{"compound": "Sn2ZrBaO6", "space_group": "#99", "method": "MACE-MPA-0 (machine-learned potential)", "lowest optical phonon at the zone centre (negative if imaginary) [cm⁻¹]": -125.8}
{"compound": "TiHf3S2Se6", "space_group": "#156", "method": "MACE-MPA-0+D3(BJ) (machine-learned potential)", "lowest optical phonon at the zone centre (negative if imaginary) [cm⁻¹]": 13.37}
{"compound": "HgPb4SSe4", "space_group": "I4/m", "method": "PET-MAD-S 1.6 (machine-learned potential)", "lowest optical phonon at the zone centre (negative if imaginary) [cm⁻¹]": -27.89}
{"compound": "ZrB12", "space_group": "#225", "method": "SevenNet-0 (machine-learned potential)", "lowest optical phonon at the zone centre (negative if imaginary) [cm⁻¹]": 73.68}